First-principles data

With DFT (PBE), we obtain for WS2 (No. 28) a theoretical energy band gap of 1.03 eV. As measured, WS2 (P63/mmc) has a band gap of 1.3 eV (single crystal, p-type).
Calculations on MgH(BH4) (No. 22) with r2SCAN meta-GGA yield a magnetic moment per atom of 0.00 Bohr magnetons per atom.
With PBEsol+DMFT at 600 K, paramagnetic, we obtain for SrLaNiO4 (No. 107) (double counting: following, kelvin: 600) a theoretical paramagnetic-phase band gap from dynamical mean-field theory of 0.0 eV, a ratio of the DMFT effective mass to the band mass of 2.4, a γ per formula unit (DMFT) of 7.8 mJ/(mol K²), a largest long-time local moment (z component, paramagnetic DMFT) of 0.6 μ_B and a largest DMFT instantaneous on-site magnetic moment (z component) of 1.35 μ_B.
Calculations on MgH2 (Pa-3) with HSE06 hybrid DFT yield a theoretical lowest direct bandgap of 4.33 eV.
With r2SCAN meta-GGA, we obtain for KCuF4 (No. 12) a maximum local magnetic moment of 1.10 μ_B, a saturation magnetisation μ_0M_s of 0.00 T and an energy gain of the FM state over the most stable alternative spin configuration of -305.7 meV per magnetic atom.
Calculations on NaLaNiWO6 (No. 4) with r2SCAN meta-GGA yield an enthalpy of formation of -2.53 eV atom⁻¹.
With HSE06 hybrid DFT, we obtain for La2Dy4O9 (No. 8) (remark: 4f levels left out) a theoretical energy band gap of 4.96 eV.
With r2SCAN+U, we obtain for Ra2HfWO6 (No. 139) a bulk modulus K of 172 GPa.
Calculations on BaSrFe4O8 (No. 162) with r2SCAN+U yield a maximum local magnetic moment of 3.65 μ_B, a saturation magnetisation μ_0M_s of 0.00 T and an energy gain of the FM state over the most stable alternative spin configuration of -322 meV per magnetic atom.
Calculations on NiMnO(SO4) (No. 15) with r2SCAN+U yield a ρ of 4.04 g/cc.
Calculations on YbCuSb (No. 194) (no spin) with r2SCAN meta-GGA yield a ρ of 8.89 g/cc, an atomization energy per atom of 3.60 eV atom⁻¹ and a DOS at the Fermi level of 0.253 per eV per atom.
Calculations on AsCl6 (No. 166) with r2SCAN+D4 yield a V/N of 28.2 Å³ per atom.
Calculations on Na(BF4)Ne (Pc) with r2SCAN meta-GGA yield a magnetic moment per atom of 0.00 Bohr magnetons per atom.
With DFT (PBE), we obtain for MnSe (No. 101) an enthalpy of formation of -0.35 eV atom⁻¹. In experiments on MnSe (Fm-3m), the formation enthalpy is -178 kJ/mol.
Calculations on YCr4Ti3O12 (R-3) with r2SCAN+U yield a ρ of 5.06 g/cc and a signed distance to the hull of all other phases (positive above) of 47 meV atom⁻¹.
Calculations on Ba2Be3O5 (No. 150) with r2SCAN meta-GGA yield a G of 49.5 GPa and a Young's modulus of elasticity of 128 GPa.